Simulation summary

We ran r2SCAN+rVV10 on the reaction Cl* + H* → HCl(g) (recombinative desorption) at neighbouring atoms of two dimers in one row (Si-Cl and Ge-H) on otherwise hydrogen-covered Si0.5Ge0.5(001)-(2×1) surface, epitaxially strained to the Si lattice parameter (−2.0%) (in-plane supercell area 2.36 nm²) (remark: not checked against measurements; a state with two lone dangling bonds may have a lower, spin-polarized form; one random arrangement of the alloy) and found that its reaction energy (to the separated products) is 2.93 eV. We ran HSE06 on Ti_{Y} in rhombohedral yttrium oxide fluoride (remark: this method missed its lab check on levels) and found that its zero phonon line (hole capture at charge 0) is 4.08 eV, its relaxation energy (hole capture at charge 0) is 1.65 eV, its mean phonon energy (hole capture at charge 0) is 64 meV, its lower bound on the Huang Rhys factor (hole capture at charge 0) is 25.8, its classical barrier to nonradiative capture (hole capture at charge 0) is 0.89 eV and its emission peak if radiative (hole capture at charge 0) is 2.43 eV. When the etch step (*O)2ZrF2 + HF(g) → (*O)ZrF3···*OH (HF adding across the Zr-O back bond; once the site has reacted with 1 HF; Zr in place of the reacting Si atom; the site also has a dative bond to *OH) on hydroxylated α-cristobalite SiO2(101) with 4.9 single silanols per nm² (1.63 nm² slab cell) is calculated with r2SCAN+rVV10, the zero-point correction to the activation barrier (from the adsorbed state) is -0.07 eV, the zero-point correction to the transition-state energy (relative to the separated reactants) is 0.01 eV, the zero-point correction to the adsorption energy before reaction is 0.08 eV and the zero-point correction to the reaction energy (from the separated reactants to the product) is 0.10 eV. We ran rev-vdW-DF2 on CH2CO* → CHCO* + H* on Mo(110) and found that its C-H distance in the transition state (breaking bond) is 1.31 Å, its magnitude of the transition state's imaginary frequency (rigid slab) is 188 cm-1, its net Bader charge on the adsorbate in the transition state is -1.29 e and its zero-point correction to the forward barrier is -0.14 eV. When the vapor-phase elimination of atomic F from HfF2Cl to give HfFCl is calculated with CCSD(T)//ωB97X-D3(BJ) (remark: not checked against measurements; spin-contaminated), the bond dissociation energy at 0 K is 6.74 eV. We ran r2SCAN + T-matrix and Boltzmann transport on Sc_{Ga} in beta-gallium sesquioxide (space group C2/m) (oct. Ga site, uncharged, defect conc. 1E20/cm³) (remark: this method missed its lab check) and found that its mean phonon-defect scattering rate (1.5 THz) is 0.27 ns⁻¹, its mean phonon-defect scattering rate (2 THz) is 0.95 ns⁻¹, its mean phonon-defect scattering rate (3 THz) is 3.9 ns⁻¹, its mean phonon-defect scattering rate (4 THz) is 13 ns⁻¹ and its mean phonon-defect scattering rate (6 THz) is 16 ns⁻¹. When the reaction P (adatom) + As (top layer) → P (top layer) + As (adatom) (an adatom's exchange into the top layer) on clean Si(001)-2×1, with its top layer of As (2.36 nm² cell) is calculated with r2SCAN+rVV10, the zero-point correction to the activation barrier is -0.01 eV and the zero-point correction to the reaction energy is 0.00 eV. We ran r2SCAN-D4//ωB97X-D3(BJ) on gaseous Mo(CO)2(PMe3) (name: dicarbonyl(trimethylphosphine)molybdenum) (remark: not checked against measurements) and found that its vertical ionization energy is 6.85 eV, its adiabatic ionization energy is 6.60 eV, its vertical electron affinity is 0.83 eV, its adiabatic electron affinity is 0.91 eV and its anion vertical detachment energy is 0.92 eV. We ran LAK with a full core hole on r2SCAN geometries on an O atom (neighbours Zn at 1.87 Å (which has 4 O), Zn at 2.07 Å (4 O), In at 2.10 Å (5 O), Zn at 2.44 Å (5 O); 3.99 Å from the defect) at an O vacancy (charge 0; the missing O was bonded to 1 Ga and 2 Zn; nearest metals Ga at 1.5 Å, Zn at 1.7 Å, Zn at 1.7 Å, Zn at 3.4 Å and Zn at 3.4 Å) in amorphous InGaZnO_x (In/Ga/Zn molar ratio 1/1/4) (1 eV broadening applied, energy calibrant: measured ZnO peak) (remark: not checked against measurements; a learned potential made the glass) and found that its peak cross-section of the O K-edge absorption (1st of 3 peaks) is 0.77 Mb, its peak cross-section of the O K-edge absorption (2nd of 3 peaks) is 0.85 Mb and its peak cross-section of the O K-edge absorption (3rd of 3 peaks) is 0.69 Mb. When an O atom (bonded to 1 In, 1 Ga and 1 Zn; 1.59 Å from the defect) at interstitial H (charge -1; as a hydroxyl; nearest metals Ga at 2.4 Å, Zn at 2.7 Å, In at 2.7 Å, In at 2.9 Å and Ga at 2.9 Å) in low-density non-crystalline InGaZnO4 (mass density 4.75 g/cm³) is calculated with LAK on r2SCAN geometries (remark: such values missed their lab check; a learned potential made the glass; it may ionize in a larger cell; metals trap two of the electrons, and in HSE06 such forms are almost never as stable as charge +1), the quadrupole coupling C_Q of ¹⁷O is 3.46 MHz. We ran r2SCAN on Zn_{Si} in diamond cubic elemental silicon (charge-state-specific ground-state geometry) and found that its lowest principal value of the elastic dipole (positive if it expands the crystal) (charge -1, Fermi level at the valence band top) is -4.1 eV, its middle principal value of the elastic dipole (positive if it expands the crystal) (charge -1, Fermi level at the valence band top) is 3.4 eV and its highest principal value of the elastic dipole (positive if it expands the crystal) (charge -1, Fermi level at the valence band top) is 3.4 eV. We ran r2SCAN+rVV10 on a single NbOBr2 sheet adopting the NbOI2 crystal structure (at +4% strain along the metal-oxygen chain axis with the other axis held, relaxed from a polar start) (remark: not checked against measurements) and found that its shortest Nb-O distance (Nb with 6 neighbors) is 1.78 Å, its longest Nb-O distance (Nb with 6 neighbors) is 2.25 Å, its shortest Nb-Br distance (Nb with 6 neighbors) is 2.59 Å and its longest Nb-Br distance (Nb with 6 neighbors) is 2.68 Å.